Calculated properties

LiBi2NbO6 in R3 (ordering with R3 symmetry, 67% of pairs unlike) was studied in DFT-PBEsol (remark: doubtful: a label or description may not fit the structure that was computed), where its median ħω of optical transitions equals 5.460 eV and its total energy minus that of the R3 configuration in which 71% of pairs are unlike equals 56.37 meV per atom.
Within r2SCAN+D3(BJ)-ATM, SrZnSi2O6 in R-3 (same cell size and shape as SrZnC2O6) is found to have an electron band mass of 0.44 m_e.
ScGeIO6 in P312 was studied in DFT-PBEsol (remark: without LO-TO splitting), where its highest phonon wavenumber at q = 0 (without LO–TO splitting) equals 617 cm-1.
Zr4Co5Ag3Sn4 in P-43m was studied in PET-OMat-S (machine-learned potential), where its enthalpy of formation equals -0.2 eV/atom.
NbSnS3Se in P3m1 (same cell size and shape as NbPtS3Se) was studied in DFT-HSE06, where its calculated electronic band gap equals 0.0 eV.
Within BEEF-vdW, TaRh2Al in P4/mmm (-2% uniaxial strain parallel to [110]) is found to have a density of states within about 0.2 eV of the Fermi energy of 0.522 states/eV per atom, an average vF of 5.756 10⁵ m/s, a strain energy of 4.144 meV per atom and a uniaxial stress (+ tensile, − compressive) of -4.343 GPa.
hafnium digermanide (HfGe2) in Cmcm was studied in DFT-PBEsol, where its density of states within about 0.2 eV of the Fermi energy equals 0.277 states/eV per atom.
Within optPBE-vdW, Ta6Al7 in R-3m is found to have a volume per atom of 16 Å^3/atom.
FeCo2Al in P4/mmm was studied in DFT-PBEsol, where its lowest optical phonon frequency at Γ (imaginary shown as negative) equals 161.8 cm-1.
CaMoF6 in R-3m was studied in MS-B86bl, where its total magnetic moment per atom equals 0.2 μB per atom.
PtAl4Si in P4/mmm was studied in DFT-PBEsol, where its volume per atom equals 17 Å^3/atom.
ordered PbHgS0.5Se1.5 in P3m1 was studied in DFT-r2SCAN (remark: without LO-TO splitting), where its highest phonon wavenumber at q = 0 (without LO–TO splitting) equals 182 cm-1.
Within r2SCAN+rVV10, MnPd2Ni in P4/mmm (remark: not the ground state) is found to have a total magnetic moment per atom of 1.4 μB per atom.
Within DFT-PBEsol, MgSn2PbTe4 in P2/m is found to have a calculated electronic band gap of 0.0 eV.
As measured, unstrained PdSe2 (distorted pyrite-type orthorhombic, Pbca) has a density of 6.77 g/cm³. 1T-palladium diselenide (+1% uniaxial strain parallel to [1-100]) was studied in DFT-r2SCAN, where its unit-cell parameter a equals 3.784 Å, its lattice parameter c equals 5.002 Å, its mass density equals 7.124 g/cc, its mean NN distance equals 2.528 Å, its shortest Se–X distance (X in the first shell) equals 2.528 Å and its longest Se bond length in the first coordination shell equals 2.536 Å.
Within DFT-r2SCAN, La4RhLi2In in R-3m is found to have an enthalpy of formation of -0.4 eV/atom.